| crystal | space group | theory | result |
|---|---|---|---|
| rhombohedral NaSbP2O8 | #148 | r²SCAN+rVV10 | calculated electronic band gap 3.8 eV |
| monoclinic InPt2Ca2 | #15 | r²SCAN+rVV10 | ΔEf -1.0 eV per atom |